{"compound": "TaW3", "space_group": "Cm, No. 8", "method": "DFT (r2SCAN)", "computed Eg [eV]": 0.0}
{"compound": "FrGdW2O8", "space_group": "C2/c, No. 15", "method": "hybrid DFT (HSE06)", "computed Eg [eV]": 4.9}
{"compound": "BiPtTe", "space_group": "P21/m, No. 11", "method": "r²SCAN+rVV10", "computed Eg [eV]": 0.0, "experiment": "BiPtTe (pyrite type): band gap = 0 eV (a metal, no gap)"}
{"compound": "La2MnIn8", "space_group": "P4/mmm, No. 123", "method": "DFT (r2SCAN)", "computed Eg [eV]": 0.0}
{"compound": "BaIr2AsP", "space_group": "I4mm", "method": "DFT (r2SCAN)", "computed Eg [eV]": 0.0}
{"compound": "Y2Rh2Bi", "space_group": "P4/mbm, No. 127", "method": "DFT (r2SCAN)", "computed Eg [eV]": 0.0}
{"compound": "Li4CrAsO6", "space_group": "C2", "method": "r²SCAN+U", "computed Eg [eV]": 3.5}
{"compound": "C10H12N2O2", "space_group": "P21", "method": "hybrid DFT (HSE06)", "computed Eg [eV]": 3.1}
{"compound": "BaSrCdBiAs", "space_group": "Cmc21, No. 36", "method": "r²SCAN+rVV10", "computed Eg [eV]": 0.4}
{"compound": "dolomite-type MgSn(BO3)2", "method": "GW (G0W0 from r²SCAN)", "computed Eg [eV]": 7.0}
{"compound": "Ag5BiSe4", "space_group": "Immm, No. 71", "method": "DFT (r2SCAN)", "computed Eg [eV]": 0.2}
{"compound": "La3ScS6", "space_group": "R-3, No. 148", "method": "hybrid DFT (HSE06)", "computed Eg [eV]": 3.5}
{"compound": "PbAsO2Cl", "space_group": "P212121", "method": "hybrid DFT (HSE06)", "computed Eg [eV]": 4.5}
{"compound": "C14S4F8", "space_group": "P21/c, No. 14", "method": "hybrid DFT (HSE06)", "computed Eg [eV]": 3.2}
{"compound": "Na4Zr2Si3O12", "space_group": "R-3c, No. 167", "method": "DFT (r2SCAN)", "computed Eg [eV]": 5.1}
{"compound": "MgCd4S5", "space_group": "R3m", "method": "hybrid DFT (HSE06)", "computed Eg [eV]": 2.4}
{"compound": "ordered SrCd0.5Zn0.5OS", "space_group": "P3m1, No. 156", "method": "hybrid DFT (HSE06)", "computed Eg [eV]": 3.2}
{"compound": "BiMg2O2(AsO4)", "space_group": "Cmcm, No. 63", "method": "GW (G0W0 from r²SCAN)", "computed Eg [eV]": 5.8}
{"compound": "SrCaF2", "space_group": "R-3m", "method": "hybrid DFT (HSE06)", "computed Eg [eV]": 0.0}
{"compound": "Li6FeCl8", "space_group": "I4/mmm, No. 139", "method": "hybrid DFT (HSE06)", "computed Eg [eV]": 3.9}
{"compound": "Rb2BaHgF8", "space_group": "P2/m, No. 10", "method": "hybrid DFT (HSE06)", "computed Eg [eV]": 1.7}
{"compound": "Y2ZnGe2", "space_group": "C2/m, No. 12", "method": "hybrid DFT (HSE06)", "computed Eg [eV]": 0.0}
{"compound": "EuSiF6", "space_group": "R-3m, No. 166", "method": "hybrid DFT (HSE06)", "computed Eg [eV]": 4.7}
{"compound": "Na6CdBr6Cl2", "space_group": "Fm-3m, No. 225", "method": "hybrid DFT (HSE06)", "computed Eg [eV]": 4.6}
{"compound": "ZrVB2", "space_group": "Amm2, No. 38", "method": "DFT (r2SCAN)", "computed Eg [eV]": 0.0}
{"compound": "Rb2NiSb2", "space_group": "Cmcm, No. 63", "method": "hybrid DFT (HSE06)", "computed Eg [eV]": 1.2}
{"compound": "C2H9N2O5PTi", "space_group": "P21/c, No. 14", "method": "hybrid DFT (HSE06)", "computed Eg [eV]": 4.9}
{"compound": "TiWO4", "space_group": "P2/m, No. 10", "method": "hybrid DFT (HSE06)", "computed Eg [eV]": 0.6}
{"compound": "Mn2V3Sb(PO4)6", "space_group": "P1, No. 1", "method": "r²SCAN+U", "computed Eg [eV]": 1.6}
{"compound": "Ba2Ca3Al3Ge4", "space_group": "P-62m, No. 189", "method": "DFT (r2SCAN)", "computed Eg [eV]": 0.0}
{"compound": "CaCoC2", "space_group": "Amm2", "method": "DFT (r2SCAN)", "computed Eg [eV]": 0.0}
{"compound": "C13H12ClN3O4", "space_group": "C2/c, No. 15", "method": "hybrid DFT (HSE06)", "computed Eg [eV]": 2.5}